When a Zn atom (bonded to 4 O; 3.60 Å from the defect) at an O vacancy (charge +2; the missing O was bonded to 3 In and 1 Ga; nearest metals In at 2.0 Å, Ga at 2.2 Å, In at 2.4 Å, In at 2.8 Å and Zn at 3.5 Å) in a-InGaZnO₄ (low density, 4.75 g/cc) is calculated with r2SCAN (remark: such values missed their lab check; a learned potential made the glass; the sign means little, as η is near 1), the quadrupole coupling C_Q of ⁶⁷Zn is -25.3 MHz and the field-gradient asymmetry η is 0.96.